## amorphous InGaZnO₄ cooled from the melt at 3 K/ps, Zn atom (bonded to 5 O; 3.26 Å from the defect) at interstitial H (charge -1; as a hydroxyl; nearest metals In at 2.5 Å, In at 2.5 Å, In at 2.7 Å, Zn at 2.8 Å and Zn at 2.8 Å)
LAK on r2SCAN geometries results
remark: such values missed their lab check; a learned potential made the glass; it may ionize in a larger cell; metals trap two of the electrons, and in HSE06 such forms are almost never as stable as charge +1; includes a lasting rearrangement of the glass
nuclear quadrupole coupling constant C_Q of ⁶⁷Zn: -11.5 MHz